Computed values

Q: What does r2SCAN+rVV10 give for a free-standing (101) film of 8 cation layers cut from polar orthorhombic (Pca21) HfO2 (polar axis c, with 1 × (O replaced by 2 Cl) on each face per 36 Å² cell) (remark: not checked against measurements; the bare film is only metastable; it may have no barrier to the lower form; only metastable)?
A: The Δ(E_vac − E_VBM) relative to the bare film (bulk VBM, mean of the two faces) is 2.05 eV.

Q: What does one-shot HSE06 on r2SCAN+rVV10 orbitals and geometries give for an isolated GeO2(110) slab of 4 cation planes built from the α-PbO2-like Pbcn phase (indexed with a = 4.3 Å, b = 5.3 Å, c = 4.8 Å, coverage of 2 H2O per 33 Å² on each surface) (remark: not checked against measurements; sensitive to the arrangement of H)?
A: The Δ(E_vac − E_VBM) relative to the bare film (bulk VBM, mean of the two faces) is -0.54 eV.